First-principles data

Q: What does HSE give for a regular C-C bond with added H and OH near the interface of SiO2 on the polar faces of 4H-SiC (model 4) (distance from interface 1 1.1 Å, within 4H-SiC, (0001) Si-face in contact with SiO2) (remark: one site in one model; a lower structure may be missing; the defect moves or rebonds away from this site; its depth differs with its charge; not checked against measurements)?
A: The binding energy (positive if bound) relative to a free H atom and a free OH radical (charge -2 before and after) is 6.10 eV and the binding energy (positive if bound) relative to a free H atom and a free OH radical (Fermi level at the CBM of 4H-SiC) is 4.31 eV.